Calculations on the (100) surface plane of orthorhombic Ag₂GeSe₂S [Cmc2₁] (Se termination above Ag, from the bulk band edges) with r2SCAN+rVV10 yield an electron affinity (EA) of 4.98 eV.
Calculations on the (010) surface plane of orthorhombic Cs₂Al₂As₂O₇ [Imm2] (AlO termination above As, from the bulk band edges) with HSE yield an electron affinity (EA) of 2.02 eV.
With HSE, we obtain for the (001) surface plane of cristobalite-type germanium dioxide [P4₁2₁2] (O termination above Ge, from the bulk band edges) an electron affinity (EA) of 5.30 eV.
With HSE, we obtain for the (11-1) surface of Cu2Al2TeS3 [C2] (ending in Al over 2 S, from the bulk band edges) an electron affinity (EA) of 3.50 eV.